First-principles data

SiO2(101) surface (α-cristobalite) bearing 4.9 OH/nm² as single silanols, reaction O-Fe(iPr-amd)* + H2 → O-FeH* + HiPr-amd (co-reactant's ligand exchange; following O-H* + Fe(iPr-amd)2 → O-Fe(iPr-amd)* + HiPr-amd; the grafted Fe is bonded to one O and one OH of the surface; iPr-amd = N,N'-diisopropylacetamidinato), periodic surface cell, 1.63 nm² by transition-state theory on HSE06-D3(BJ)//r²SCAN+rVV10 (remark: r2SCAN+rVV10 missed its lab check on barriers; a lower path may exist; the products lie above the transition state) => common logarithm of the barrier-crossing frequency per free site, in s⁻¹, from the gas at 1 Torr and 100 °C -5.1, common logarithm of the barrier-crossing frequency per free site, in s⁻¹, from the gas at 1 Torr and 200 °C -3.2, common logarithm of the barrier-crossing frequency per free site, in s⁻¹, from the gas at 1 Torr and 300 °C -2.0, common logarithm of the barrier-crossing frequency per free site, in s⁻¹, from the gas at 1 Torr and 400 °C -1.1
Si(110) with a monolayer of H (one on each outermost Si atom), etch step (*Si)(*SiH)2Si(NH2) + HCl(g) → (*Si)(*SiH)SiCl(NH2) + *SiH2 (HCl breaking the Si-Si chain bond), supercell cross-section 1.25 nm² by transition-state theory on HSE06-D3(BJ)//r²SCAN+rVV10 (remark: r2SCAN+rVV10 missed its lab check on barriers) => log10 of the elementary-step rate per free surface site in s⁻¹ from the gas at p = 1 Torr and T = 25 °C -20.2, log10 of the elementary-step rate per free surface site in s⁻¹ from the gas at p = 1 Torr and T = 250 °C -10.4, log10 of the elementary-step rate per free surface site in s⁻¹ from the gas at p = 1 Torr and T = 600 °C -5.0, log10 of the rate constant in s⁻¹ for reaction from the adsorbed state at 25 °C -16.7, log10 of the rate constant in s⁻¹ for reaction from the adsorbed state at 250 °C -4.0, log10 of the rate constant in s⁻¹ for reaction from the adsorbed state at 600 °C 2.8
Ge(111) covered by 1 ML H (one per top Ge atom), etch step (*Ge)3GeCl + H2O(g) → (*Ge)2GeCl(OH) + *GeH (H2O breaking the Ge-Ge back bond), 1.25 nm^2 surface supercell by transition-state theory on r²SCAN+rVV10 (remark: this method missed its lab check on barriers) => log10 of the gas-surface reaction rate per open site in s⁻¹ at 1 Torr and 25 °C, gas phase as the initial state -29.2, log10 of the gas-surface reaction rate per open site in s⁻¹ at 1 Torr and 250 °C, gas phase as the initial state -15.8, log10 of the gas-surface reaction rate per open site in s⁻¹ at 1 Torr and 600 °C, gas phase as the initial state -8.4, log10 of the rate constant (s⁻¹) from the adsorbed state at 25 °C -23.3, log10 of the rate constant (s⁻¹) from the adsorbed state at 250 °C -8.8